{"compound": "gas-phase ligand exchange Co(EtCp)2 + AlH3 → CoH(EtCp) + AlH2(EtCp)", "method": "ωB97X-D3(BJ)", "Co-H distance (new bond in the first product) [Å]": 1.58, "Co-H Mayer bond order (new bond in the first product)": 0.97, "Hirshfeld charge on the Co in the first product [e]": 0.25, "Al-C distance (new bond in the second product) [Å]": 2.22, "Al-C Mayer bond order (new bond in the second product)": 1.87, "Hirshfeld charge on the Al in the second product [e]": 0.39}